Within PET-OMAD-S (machine-learned potential), the rubidium silver mercury selenide RbAgHgSe2 (I-4m2) is found to have a bulk modulus of 27 GPa.
Within SCAN, the Mn-Ni-Al compound MnNi2Al5 (I4/mmm) is found to have a formation energy of -0.51 eV/atom.
the La-Ag-Zn compound LaAgZn2 (Fm-3m) was studied in v2-sregTM, where its density of states within about 0.2 eV of the Fermi level equals 0.429 states/eV per atom and its mean Fermi velocity equals 4.669 10⁵ m/s.
Within r2SCAN, the indium gallium aluminum arsenide In4Ga3AlAs8 (P-4m2) (-3% uniaxial strain along [110]) is found to have a volume of 25.3 Å³/atom.
Within HSE06, the zinc nickel bromide ZnNi2Br6 (P-31m) is found to have a magnetic moment of 0.44 μB/atom.
TaNO (C2/m) was studied in PBEsol, where its electron effective mass equals 1.17 m_e.
the Ir-Al compound IrAl (P2_13) was studied in r2SCAN, where its density equals 12.98 g/cm³, its mean distance to the nearest neighbour equals 2.496 Å, its lattice constant a equals 4.822 Å and its mean distance from the Ir site to its 7 nearest neighbours equals 2.585 Å. Experimentally, IrAl (Pm-3m) has a density of 13.709 g/cm³ (X-ray).
the cadmium gallium sulfide CdGa4S7 (C2/c) was studied in MACE-MPA-0 (machine-learned potential), where its lowest optical phonon at the zone centre (negative if imaginary) equals -25.51 cm⁻¹.
Within LDA, the zinc gallium aluminum sulfide ZnGaAlS4 (I-4) (at 1 GPa) is found to have an electron effective mass of 0.31 m_e.
the Cu-In-Bi compound Cu4In3Bi (C2/c) was studied in PBEsol, where its computed band gap equals 0.00 eV.
the yttrium niobium oxide Y3NbO7 (Cmcm) was studied in HSE06, where its longest distance from Nb to its first shell of neighbours equals 1.966 Å.
ScBN2 (P3m1) was studied in PBEsol (remark: doubtful), where its electron effective mass equals 0.94 m_e.
Within HSE06+D3(BJ), C20H10N4O2 (P-1) (at 1 GPa) is found to have an electron effective mass of 1.74 m_e.
Within r²SCAN+rVV10, the titanium scandium nitride Ti2ScN (R-3m) (on the lattice of Ti2GaN) is found to have a density of states within about 0.2 eV of the Fermi level of 0.840 states/eV per atom and a mean Fermi velocity of 2.627 10⁵ m/s.
Within vdW-DF3-opt1, the zinc indium antimonide Zn2InSb2 (I4/mmm) (+2.4% biaxial strain in the (110) plane) is found to have a density of states within about 0.2 eV of the Fermi level of 0.339 states/eV per atom, an energy relative to the unstrained cell of 1.271 meV/atom and a mean in-plane stress, positive in tension of 0.743 GPa.
Ta2MoWSi2C6 (Cm) (-1.2% biaxial strain in the (001) plane) was studied in r2SCAN, where its lattice constant a equals 17.56 Å, its lattice constant b equals 3.147 Å, its lattice constant c equals 5.544 Å, its density equals 8.725 g/cm³, its mean distance to the nearest neighbour equals 1.969 Å and its shortest distance from Mo to its first shell of neighbours equals 2.022 Å.